Simulation summary

Q: What does r²SCAN+rVV10 give for a shorted MIM structure with VN(001) plates and a (001)-oriented P4mm PbTiO3 insulator (17 cation planes thick, ending in TiO2, rock-salt VN strained to fit the film, abrupt single-domain model, at the interface that the polarization points away from) (remark: not checked against measurements; the electrode is strained by up to 5.3%)?
A: The d(outermost film cations–first electrode plane) is 2.34 Å, the vertical buckling in the electrode's terminating layer at the interface is 0.11 Å, the areal Bader charge density of the nearer half of the electrode is 4.01 e/nm², the mean Bader charge q_Bader of the film's outermost O is -1.21 e and the maximum height of the film's O atoms above its outermost cation plane is 0.34 Å.

Q: What does r²SCAN+rVV10 give for a short-circuited SrRuO3/BaTiO3/SrRuO3 (001) capacitor with a tetragonal P4mm film and RuO2-terminated electrodes (9 cation planes thick, ending in BaO, cubic perovskite SrRuO3 strained to fit the film, abrupt single-domain model, polarity named as it started, at the interface that the polarization points away from) (remark: not checked against measurements; the film lost most of its polarization as it relaxed)?
A: The d(outermost film cations–first electrode plane) is 2.02 Å, the vertical buckling in the electrode's terminating layer at the interface is 0.07 Å, the areal Bader charge density of the nearer half of the electrode is -1.38 e/nm², the mean Bader charge q_Bader of the film's outermost O is -1.19 e and the maximum height of the film's O atoms above its outermost cation plane is -0.03 Å.

Task: estimate the r²SCAN+rVV10 result for a shorted capacitor of polar (Pca21) HfO2 (001) between W(110) electrodes (4 cation planes thick, bcc W strained to fit the film, abrupt single-domain model, polarization counted from cubic fluorite, at the interface that the polarization points toward) (remark: not checked against measurements).
Answer: d(outermost film cations–first electrode plane) 2.54 Å, vertical buckling in the electrode's terminating layer at the interface 0.37 Å, areal Bader charge density of the nearer half of the electrode -0.20 e/nm², mean Bader charge q_Bader of the film's outermost O -1.26 e and maximum height of the film's O atoms above its outermost cation plane 0.84 Å

Q: What does r²SCAN+rVV10 give for (0001)-oriented wurtzite Al0.67Sc0.33N between short-circuited titanium-terminated TiN(111) electrodes (12 cation planes thick, ordered alloy with zigzag chains of the rarer cation, rock-salt TiN strained to fit the film, abrupt single-domain model, at the interface that the polarization points toward) (remark: not checked against measurements; the electrode is strained by up to 5.6%)?
A: The d(outermost film cations–first electrode plane) is 2.59 Å, the vertical buckling in the electrode's terminating layer at the interface is 0.22 Å, the areal Bader charge density of the nearer half of the electrode is 0.01 e/nm², the mean Bader charge q_Bader of the film's outermost N is -2.23 e and the maximum height of the film's N atoms above its outermost cation plane is -0.51 Å.

Task: estimate the r²SCAN+rVV10 result for a wurtzite-structured GaN(0001) thin film with tungsten-terminated WN(0001) top and bottom electrodes shorted together (8 cation planes thick, NiAs-type WN strained to fit the film, single domain, at the interface that the polarization points away from) (remark: not checked against measurements; an interface reacted).
Answer: d(outermost film cations–first electrode plane) 2.67 Å, vertical buckling in the electrode's terminating layer at the interface 0.03 Å, areal Bader charge density of the nearer half of the electrode 4.66 e/nm², mean Bader charge q_Bader of the film's outermost N -1.57 e and maximum height of the film's N atoms above its outermost cation plane 0.85 Å

Task: estimate the r²SCAN+rVV10 result for an MFM capacitor at V = 0 (film: Pca21 ZrO2 (001), both electrodes: Mo (110)) (4 cation planes thick, bcc Mo strained to fit the film, abrupt single-domain model, polarization counted from cubic fluorite, polarity named as it started, at the interface that the polarization points toward) (remark: not checked against measurements; the film didn't stay uniform, so its phase and any polarization are only the starting ones; the film reconstructed here).
Answer: d(outermost film cations–first electrode plane) 2.60 Å, vertical buckling in the electrode's terminating layer at the interface 0.32 Å, areal Bader charge density of the nearer half of the electrode 0.57 e/nm², mean Bader charge q_Bader of the film's outermost O -1.27 e and maximum height of the film's O atoms above its outermost cation plane 1.04 Å

Q: What does r²SCAN+rVV10 give for a wurtzite-structured GaN(0001) thin film with zirconium-terminated ZrB2(0001) top and bottom electrodes shorted together (8 cation planes thick, AlB2-type ZrB2 strained to fit the film, abrupt single-domain model, at the interface that the polarization points away from) (remark: not checked against measurements)?
A: The d(outermost film cations–first electrode plane) is 2.50 Å, the vertical buckling in the electrode's terminating layer at the interface is 0.00 Å, the areal Bader charge density of the nearer half of the electrode is 7.05 e/nm², the mean Bader charge q_Bader of the film's outermost N is -1.74 e and the maximum height of the film's N atoms above its outermost cation plane is 0.76 Å.

Task: estimate the r²SCAN+rVV10 result for a shorted MIM capacitor with a wurtzite AlN(0001) dielectric and W(110) electrodes (10 cation planes thick, bcc W strained to fit the film, abrupt single-domain model, at the interface that the polarization points toward) (remark: not checked against measurements).
Answer: d(outermost film cations–first electrode plane) 2.59 Å, vertical buckling in the electrode's terminating layer at the interface 0.11 Å, areal Bader charge density of the nearer half of the electrode -4.58 e/nm², mean Bader charge q_Bader of the film's outermost N -2.39 e and maximum height of the film's N atoms above its outermost cation plane -0.60 Å

Q: What does r²SCAN+rVV10 give for a shorted capacitor of polar (Pca21) HfO2 (001) between N-ended TaN(111) electrodes (8 cation planes thick, rock-salt TaN strained to fit the film, abrupt single-domain model, polarization counted from cubic fluorite, at the interface that the polarization points toward) (remark: not checked against measurements; an electrode reconstructed; the film reconstructed here)?
A: The d(outermost film cations–first electrode plane) is 2.10 Å, the vertical buckling in the electrode's terminating layer at the interface is 0.84 Å, the areal Bader charge density of the nearer half of the electrode is -2.98 e/nm², the mean Bader charge q_Bader of the film's outermost O is -1.27 e and the maximum height of the film's O atoms above its outermost cation plane is 0.15 Å.

Task: estimate the r²SCAN+rVV10 result for an MFM capacitor at 0 V (ferroelectric: Pca21 HfO2 (001), both electrodes: Co-terminated CoSi2 (001)) (8 cation planes thick, fluorite-type CoSi2 strained to fit the film, abrupt single-domain model, polarization counted from cubic fluorite, at the interface that the polarization points away from) (remark: not checked against measurements; the electrode is strained by up to 5.6%).
Answer: d(outermost film cations–first electrode plane) 2.42 Å, vertical buckling in the electrode's terminating layer at the interface 0.00 Å, areal Bader charge density of the nearer half of the electrode 2.99 e/nm², mean Bader charge q_Bader of the film's outermost O -1.25 e and maximum height of the film's O atoms above its outermost cation plane 1.26 Å

Q: What does r²SCAN+rVV10 give for a tetragonal P4mm PbTiO3(001) ferroelectric capacitor with Pt(001) electrodes under short-circuit boundary conditions (17 cation planes thick, ending in TiO2, fcc Pt strained to fit the film, abrupt single-domain model, with Sn in place of all the outermost cations at its top interface, polarized away from the top interface, at the interface that the polarization points toward) (remark: not checked against measurements)?
A: The d(outermost film cations–first electrode plane) is 2.07 Å, the vertical buckling in the electrode's terminating layer at the interface is 0.00 Å, the areal Bader charge density of the nearer half of the electrode is -2.13 e/nm², the mean Bader charge q_Bader of the film's outermost O is -1.19 e and the maximum height of the film's O atoms above its outermost cation plane is -0.42 Å.

Q: What does r²SCAN+rVV10 give for a short-circuited SrVO3/BaTiO3/SrVO3 (001) capacitor with a tetragonal P4mm film and SrO-terminated electrodes (17 cation planes thick, ending in TiO2, cubic perovskite SrVO3 strained to fit the film, abrupt single-domain model, at the interface that the polarization points away from) (remark: not checked against measurements)?
A: The d(outermost film cations–first electrode plane) is 1.99 Å, the vertical buckling in the electrode's terminating layer at the interface is 0.08 Å, the areal Bader charge density of the nearer half of the electrode is 1.66 e/nm², the mean Bader charge q_Bader of the film's outermost O is -1.31 e and the maximum height of the film's O atoms above its outermost cation plane is 0.13 Å.

Q: What does r²SCAN+rVV10 give for the LaNiO3(001)/wz-AlN(0001)/LaNiO3(001) heterostructure in short circuit with NiO2 electrode termination at both interfaces (8 cation planes thick, cubic perovskite LaNiO3 strained to fit the film, single domain, at the interface that the polarization points away from) (remark: not checked against measurements; an electrode reconstructed; an interface reacted)?
A: The d(outermost film cations–first electrode plane) is 2.02 Å, the vertical buckling in the electrode's terminating layer at the interface is 3.31 Å, the areal Bader charge density of the nearer half of the electrode is -9.71 e/nm², the mean Bader charge q_Bader of the film's outermost N is -1.06 e and the maximum height of the film's N atoms above its outermost cation plane is 3.02 Å.

Q: What does r²SCAN+rVV10 give for an MFM capacitor at V = 0 (film: Pca21 Hf0.5Zr0.5O2 (001), both electrodes: Mo (110)) (8 cation planes thick, ordered alloy, bcc Mo strained to fit the film, abrupt single-domain model, polarization counted from cubic fluorite, with 1/2 O removed and 1/2 N added for each outermost cation at its top interface, polarized away from the top interface, at the interface that the polarization points away from) (remark: not checked against measurements)?
A: The d(outermost film cations–first electrode plane) is 2.80 Å, the vertical buckling in the electrode's terminating layer at the interface is 0.17 Å, the areal Bader charge density of the nearer half of the electrode is 4.15 e/nm², the mean Bader charge q_Bader of the film's outermost N is -1.48 e, the mean Bader charge q_Bader of the film's outermost O is -1.24 e and the maximum height of the film's N atoms above its outermost cation plane is 1.55 Å.

Q: What does r²SCAN+rVV10 give for a shorted capacitor of polar (Pca21) Hf0.5Zr0.5O2 (001) between VN(110) electrodes (8 cation planes thick, ordered alloy, rock-salt VN strained to fit the film, single domain, polarization counted from cubic fluorite, at the interface that the polarization points toward) (remark: not checked against measurements; the electrode is strained by up to 6.4%; an electrode reconstructed; an interface reacted; the film reconstructed here)?
A: The d(outermost film cations–first electrode plane) is 1.97 Å, the vertical buckling in the electrode's terminating layer at the interface is 0.84 Å, the areal Bader charge density of the nearer half of the electrode is -1.04 e/nm², the mean Bader charge q_Bader of the film's outermost O is -1.30 e and the maximum height of the film's O atoms above its outermost cation plane is 0.97 Å.

Q: What does r²SCAN+rVV10 give for a shorted MIM capacitor with a wurtzite Al0.67Sc0.33N(0001) dielectric and Pt(111) electrodes (6 cation planes thick, ordered alloy with zigzag chains of the rarer cation, fcc Pt strained to fit the film, abrupt single-domain model, at the interface that the polarization points away from) (remark: not checked against measurements)?
A: The d(outermost film cations–first electrode plane) is 2.58 Å, the vertical buckling in the electrode's terminating layer at the interface is 0.40 Å, the areal Bader charge density of the nearer half of the electrode is 0.67 e/nm², the mean Bader charge q_Bader of the film's outermost N is -1.82 e and the maximum height of the film's N atoms above its outermost cation plane is 0.51 Å.

Task: estimate the r²SCAN+rVV10 result for an MFM capacitor at V = 0 (film: Pca21 Hf0.5Zr0.5O2 (001), both electrodes: Pt (110)) (8 cation planes thick, ordered alloy, fcc Pt strained to fit the film, abrupt single-domain model, polarization counted from cubic fluorite, at the interface that the polarization points away from) (remark: not checked against measurements; the electrode is strained by up to 5.7%; an electrode reconstructed).
Answer: d(outermost film cations–first electrode plane) 2.86 Å, vertical buckling in the electrode's terminating layer at the interface 0.56 Å, areal Bader charge density of the nearer half of the electrode 1.21 e/nm², mean Bader charge q_Bader of the film's outermost O -1.10 e and maximum height of the film's O atoms above its outermost cation plane 1.34 Å

Task: estimate the r²SCAN+rVV10 result for a shorted MIM capacitor with a wurtzite Al0.75Sc0.25N(0001) dielectric and Ni(111) electrodes (8 cation planes thick, ordered alloy with zigzag chains of the rarer cation, fcc Ni strained to fit the film, abrupt single-domain model, at the interface that the polarization points away from) (remark: not checked against measurements).
Answer: d(outermost film cations–first electrode plane) 2.38 Å, vertical buckling in the electrode's terminating layer at the interface 0.21 Å, areal Bader charge density of the nearer half of the electrode 2.62 e/nm², mean magnetic moment in the electrode's first plane 0.78 μB, mean Bader charge q_Bader of the film's outermost N -1.97 e and maximum height of the film's N atoms above its outermost cation plane 0.69 Å

Q: What does r²SCAN+rVV10 give for a shorted capacitor of tetragonal (P4mm) KNbO3 (001) between Pd(001) electrodes (16 cation planes thick, ending in NbO2 below and KO above, fcc Pd strained to fit the film, abrupt single-domain model, polarized toward the top interface, reached by spontaneous reversal from the opposite polarity, at the interface that the polarization points away from) (remark: not checked against measurements)?
A: The d(outermost film cations–first electrode plane) is 2.29 Å, the vertical buckling in the electrode's terminating layer at the interface is 0.00 Å, the areal Bader charge density of the nearer half of the electrode is -0.01 e/nm², the mean Bader charge q_Bader of the film's outermost O is -1.17 e and the maximum height of the film's O atoms above its outermost cation plane is 0.09 Å.

Task: estimate the r²SCAN+rVV10 result for an MFM capacitor at V = 0 (film: Pca21 Hf0.5Zr0.5O2 (001), both electrodes: W (110)) (8 cation planes thick, ordered alloy, bcc W strained to fit the film, abrupt single-domain model, polarization counted from cubic fluorite, with 1/6 O removed for each outermost cation at its top interface, polarized away from the top interface, at the interface that the polarization points toward) (remark: not checked against measurements).
Answer: d(outermost film cations–first electrode plane) 2.55 Å, vertical buckling in the electrode's terminating layer at the interface 0.34 Å, areal Bader charge density of the nearer half of the electrode -0.12 e/nm², mean Bader charge q_Bader of the film's outermost O -1.26 e and maximum height of the film's O atoms above its outermost cation plane 0.89 Å

Task: estimate the r²SCAN+rVV10 result for an MFM capacitor at V = 0 (film: Pca21 Hf0.5Zr0.5O2 (111), both electrodes: Ru (0001)) (6 cation planes thick, ordered alloy, hcp Ru strained to fit the film, abrupt single-domain model, polarization counted from cubic fluorite, with Si in place of all the outermost cations at its top interface, polarized toward the top interface, at the interface that the polarization points toward) (remark: not checked against measurements; the film became distorted at an interface; the film reconstructed here).
Answer: d(outermost film cations–first electrode plane) 2.76 Å, vertical buckling in the electrode's terminating layer at the interface 0.10 Å, areal Bader charge density of the nearer half of the electrode 1.28 e/nm², mean Bader charge q_Bader of the film's outermost O -1.54 e and maximum height of the film's O atoms above its outermost cation plane 1.15 Å

Q: What does r²SCAN+rVV10 give for a shorted capacitor of monoclinic (P21/c) Hf0.5Zr0.5O2 (001) between Si-ended CoSi2(001) electrodes (8 cation planes thick, ordered alloy, clamped to the polar phase's lattice, twofold axis a along the polar phase's long axis, fluorite-type CoSi2 strained to fit the film, abrupt single-domain model, at the narrower of its two interfaces) (remark: not checked against measurements; the electrode is strained by up to 5.1%)?
A: The d(outermost film cations–first electrode plane) is 2.59 Å, the vertical buckling in the electrode's terminating layer at the interface is 0.17 Å, the areal Bader charge density of the nearer half of the electrode is 2.66 e/nm², the mean Bader charge q_Bader of the film's outermost O is -1.49 e and the maximum height of the film's O atoms above its outermost cation plane is 0.99 Å.

Q: What does r²SCAN+rVV10 give for (0001)-oriented wurtzite AlN between short-circuited vanadium-terminated VN(111) electrodes (8 cation planes thick, rock-salt VN strained to fit the film, abrupt single-domain model, at the interface that the polarization points toward) (remark: not checked against measurements; the electrode is strained by up to 5.6%; an electrode reconstructed)?
A: The d(outermost film cations–first electrode plane) is 2.54 Å, the vertical buckling in the electrode's terminating layer at the interface is 0.43 Å, the areal Bader charge density of the nearer half of the electrode is -1.50 e/nm², the mean Bader charge q_Bader of the film's outermost N is -2.41 e and the maximum height of the film's N atoms above its outermost cation plane is -0.61 Å.

Task: estimate the r²SCAN+rVV10 result for a shorted MIM capacitor with a wurtzite AlN(0001) dielectric and Mo(110) electrodes (10 cation planes thick, bcc Mo strained to fit the film, abrupt single-domain model, at the interface that the polarization points away from) (remark: not checked against measurements).
Answer: d(outermost film cations–first electrode plane) 2.62 Å, vertical buckling in the electrode's terminating layer at the interface 0.03 Å, areal Bader charge density of the nearer half of the electrode 4.24 e/nm², mean Bader charge q_Bader of the film's outermost N -2.17 e and maximum height of the film's N atoms above its outermost cation plane 0.73 Å